Simulation summary

formula; space group; case; functional; remark; result
alpha-quartz SiO₂; -; (S_O + S_O) complex, in its lowest form at each charge; r2SCAN meta-GGA; "depends on the cell's size; not checked against measurements"; "pressure coefficient of the energy separation from the VBM up to the (+2/+1) level 79 meV/GPa; pressure coefficient of E_C − ε(+2/+1) 14 meV/GPa"
single adatom of Pt on a one-layer-thick MoSe₂ sheet; -; unreacted with the surface; DFT (PBEsol); "the same calculation in r2SCAN+rVV10 missed its lab check; the program warned about an electronic state"; adatom adsorption energy vs. free atom, sign chosen so that positive means bound 3.43 eV
4H-SiC; P63mc; As on Si's site next to vanadium (V, which isn't a vacancy) on Si's site, in its lowest form at each charge; r2SCAN meta-GGA; "the pair may not be bound; not checked against measurements"; "double donor level (2+/1+) above E_v 0.48 eV; pressure coefficient of the energy separation from the VBM up to the (+2/+1) level 8 meV/GPa; pressure coefficient of E_C − ε(+2/+1) -6 meV/GPa"
amorphous indium gallium zinc oxide with an atomic ratio of In:Ga:Zn = 1:4:1; -; "Ga atom (bonded to 4 O; 3.82 Å from the defect) at an O vacancy holding one H (charge -1; as H on metal; the missing O was bonded to 2 Ga and 1 Zn; nearest metals Ga at 1.5 Å, Ga at 1.5 Å, Zn at 2.1 Å, Zn at 3.5 Å and Zn at 3.6 Å)"; r2SCAN meta-GGA; "not checked against measurements; a learned potential made the glass; metals trap two of the electrons, and in HSE06 such forms are almost never as stable as charge +1; without the cell's charged background, about 0.2 eV higher per unit of positive charge; with the core hole its sign may differ"; "Ga 1s binding energy shift in the initial-state approximation, relative to the Ga mean in the pristine film 0.28 eV; Ga 1s binding energy shift without final-state effects, relative to the same atom in the absence of the defect -0.05 eV"
elementary step Rh(acac)3* → Rh(CH₃C(O)CHC(CH₂)O)(acac)2* + H* on Rh(111) with 11.4 Al nm⁻² preadsorbed; -; 1.57 nm² cell, acac: acetylacetonate; optB88-vdW//rev-vdW-DF2; "the same calculation in rev-vdW-DF2 missed its lab check on clean surfaces' barriers; the surface itself rearranges; the layer has a lower arrangement that the search missed; the search may have missed a lower arrangement of the layer"; activation energy (E_a) relative to the adsorbed reactant state 0.83 eV
Si3Ge (P-4m2) with C on 1.56% of the Ge sites (1.9×10²⁰ cm⁻³); -; ordered alloy, periodic array of neutral dopants, at the undoped r2SCAN lattice, no spin-orbit coupling; TASK on r²SCAN geometries; not checked against measurements; "folding-corrected conduction band slope dE/dk relative to the undoped band's, at the energy one electron per dopant would fill up to 0.99; spectral weight of the unfolded conduction band at the hypothetical E_F for n = N_dopant 97 %; projection of the conduction band onto C atoms at the Fermi energy for one electron per dopant atom 0.6 %; replaced-atom character of the undoped conduction band at the energy corresponding to a filling of one electron per dopant 0.6 %"
a-SiOCN containing 11 at.% H (Si₄₀O₄₀N₁₈C₁₀H₁₄ cell); -; reaction Si-N + CH3OH → Si-OCH3 + H-N of one molecule with one Si-N bond, at one 1.74 Å bond picked as typical, with the attacked Si bonded to 2 O and 2 N, and the leaving N to 3 Si at angles of 107° and 124° to the bond; PBE0-D3(BJ) on r²SCAN+rVV10 geometries; the glass is a bond-switching model; "computed E_g (Γ point, unreacted cell without the molecule) 6.04 eV; computed cell bandgap at the Γ point with the molecule adjacent, prior to reaction 6.03 eV; computed E_g(Γ) at the transition state 6.00 eV; computed band gap E_g of the simulation cell (Γ point, product) 5.93 eV"
zero-bias MIM junction of FE ZrO₂(001) (Pca2_1) with W(110) on both sides; -; 8 cation planes thick, bcc W strained to fit the film, abrupt single-domain model, polarization counted from cubic fluorite, with 1/2 F added for each outermost cation at its top interface, polarized away from the top interface, planes counted from the interface that the polarization points away from; r²SCAN+rVV10; not checked against measurements; "DOS at the Fermi level in cation layer 7 0.0076 per eV per cation; DOS at the Fermi level in cation layer 8 0.19 per eV per cation"
intermediate of the gas-phase ligand exchange TiHCpCl2 + BH3 → TiH2CpCl + BH2Cl; -; singlet, with both the old and the new bonds; ωB97M-V//ωB97X-D3(BJ); not checked against measurements; relative enthalpy at 298 K (vs. separated reactants) -84.8 kJ mol⁻¹
wurtzite ZnO(0001) with a bridging hydroxyl coverage of 5.6 OH/nm²; -; reaction OH* + HCOOH → O2CH* + H2O (surface group's replacement), 1.08 nm² cell; HSE06-D3(BJ)//r²SCAN+rVV10; "not checked against measurements; no saddle was found; the polar slab has an unscreened field; the product isn't quite the equation's"; overall barrier height, largest energy difference between any state and a later, higher one, counting desorption 1.13 eV
diamond cubic Si; -; (Se_Si + N_Si) complex, charge 0, spin 1/2, about C3v symmetry, nucleus: N with 3 Si at 1.83 Å, part of the defect, 4.56 Å from the atom with the most spin; PBEsol on HSE06 geometries; "the cell is far too small for this state; sensitive to the k-mesh"; "a_iso(¹⁴N) 20.6 MHz; ¹⁴N anisotropic hyperfine constant b (A∥ = a + 2b) 0.58 MHz; quadrupolar coupling constant C_Q for nitrogen-14 -3.01 MHz; spin-up minus spin-down electron count in the atom's Voronoi cell 0.019 electrons"
HfSiO4; I41/amd; Cu on Hf's site, charge +1, spin 2, about C1 symmetry, nucleus: Cu with 5 O at 1.93 to 2.06 Å, part of the defect and with the most spin; r²SCAN on HSE06 geometries; "not checked against measurements; a lower, rearranged state exists"; C_Q(⁶³Cu) 10.9 MHz
cubic ordered In₀.₂₅Al₀.₇₅P; P4̄3m, #215; Co_In center, an ordered alloy; HSE06 hybrid DFT; this method missed its lab check on levels; "ZPL (e⁻ capture at q = 0) 2.10 eV; reorganization energy for electron capture by the q = 0 defect 0.21 eV; mean phonon energy E_ph for capture of an electron by the 0 charge state 36 meV; lower limit on the Huang–Rhys factor for electron capture by a center of charge 0 5.9; classical CC-diagram barrier to nonradiative electron trapping by a defect of charge 0 4.22 eV; peak emission energy E_em for electron capture at charge 0 (if radiative) 1.89 eV"
Al(CH3)2Cl adsorbed on Al/Sc-terminated Al3Sc(111) precovered with 2.5 (MeCp) per nm²; -; 2.03 nm² cell; optB88-vdW//rev-vdW-DF2; "the same calculation in rev-vdW-DF2 missed its lab check on clean surfaces; the surface itself rearranges; the layer rearranges into a higher form than its reference, and a lower one may exist; may include a further rebuilding of the surface"; adsorbate binding energy (negative = attractive) -1.00 eV
α-Al₂O₃; R3̄c, #167; (Si_Al + Mg_Al) complex, charge -1, spin 1/2, about C1 symmetry, nucleus: O with 3 Al at 1.80 to 1.92 Å, 2.34 Å from the atom with the most spin; DD-PBE0 on HSE06 geometries; this charge is never the stable one; "a_iso(¹⁷O) -103 MHz; anisotropic part b of the ¹⁷O hyperfine interaction (A∥ = a_iso + 2b) -12.3 MHz; e²qQ/h for ¹⁷O 2.46 MHz; spin-up minus spin-down electron count in the atom's Voronoi cell 0.089 electrons"
gaseous ScCp2(SiH3); -; name: bis(cyclopentadienyl)(silyl)scandium; ωB97X-D3(BJ); -; "Hirshfeld charge of the scandium atom 0.39 e; Hirshfeld charge of each Cp ring -0.04 e; net Hirshfeld charge of the SiH3 fragment -0.31 e"
extra Ag atom in organosilicate glass (SiCOH) with one methyl group to three Si; -; mean over cells' lowest sites; HSE06 on r²SCAN geometries; "not checked against measurements; the glass is a bond-switching model"; "double donor level (2+/1+) above E_v 0.04 eV; donor level (1+/0) above E_v 4.39 eV; acceptor level (0/1−) above E_v 5.64 eV"
gaseous Mn(NH2)(CO)3⁻; -; doublet, anion of: amidotricarbonylmanganese; ωB97X-D3(BJ); -; "Mn–N interatomic distance 1.882 Å; center-to-ligand d_min(Mn–C) 1.777 Å; center-to-ligand d_max(Mn–C) 1.788 Å; smallest C–Mn–C bond angle 90 deg; maximum C-Mn-C angle 99 deg; minimum bond angle θ(C–Mn–N) 114 deg"
clean, distorted cubic TaN(100) surface; -; In atom (bonded to 3 C, and to N of the surface) of intact adsorbed InMe3, coverage 0.65 per nm²; RPBE ΔSCF on r²SCAN+rVV10 geometries; "not checked against measurements; the thin slab distorts; the surface is metastable, as it has a lower form; the slab is probably too thin, so it may be 0.4 eV off; at best metastable, as a reacted form is lower"; work-function-corrected In 3d5/2 core-level shift relative to In bonded to 3 C in gaseous InMe3 (adsorbate-free surface Φ added) -2.15 eV
beta-Si3N4; P63/m; vanadium (V, which isn't a vacancy) on Si's site, charge -2, spin 3/2, about Cs symmetry, nucleus: Si with 4 N at 1.63 to 1.76 Å, 2.95 Å from the atom with the most spin, mean of 2 alike; r²SCAN on HSE06 geometries; the isotropic part lacks core polarization; "²⁹Si Fermi contact term -9.43 MHz; anisotropic ²⁹Si hyperfine constant b (A∥ = a + 2b) 0.73 MHz"
cubic nickel silicide (NiSi₂); Fm3̄m, #225; Cr diffusing by the vacancy mechanism, on Ni's site, paired with a vacancy of Ni; PBEsol on r²SCAN geometries; the same calculation in r2SCAN missed its lab check; activation energy of diffusion at a fixed vacancy concentration 3.73 eV
cubic Y2O3; Ia-3; N on O's site next to Si on Y's site, charge 0, C1 symmetry, local vibrational mode: the 4th highest of 4, mainly a stretch of O-Si; r2SCAN meta-GGA; its lab check passed, but had no case like this; "harmonic vibrational frequency 680 1/cm; harmonic LVM frequency (defect nitrogen as ¹⁵N instead of ¹⁴N) 679 1/cm; harmonic wavenumber for ²⁸Si → ³⁰Si isotopic substitution at the Si atom of the defect 673 1/cm; ω_harm (¹⁶O→¹⁸O, one O at 1.73 Å from defect Si) 667 1/cm"
Al,F-codoped polar orthorhombic Hf₀.₅Zr₀.₅O₂ (Pca2₁) with Al on 6.25% of cation sites and F on 3.12% of anion sites; -; stress-free, one quasi-random Hf15Zr15Al2O62F2 cell, lowest unconstrained path found for polarization reversal in 32 formula units; r2SCAN meta-GGA; not checked against measurements; energy barrier to polarisation reversal, ΔE_b 44.2 meV per formula unit
parallel bilayer of Sb2Te3 in AbCaB BcAbC stacking; -; sites lettered from the bottom, anions in capitals; rev-vdW-DF2; "not checked against measurements; sensitive to the choice of valence shells"; "energy relative to AbCaB CaBcA stacking 170.45 meV per unit cell; interlayer separation measured between the facing planes of atoms 3.825 Å"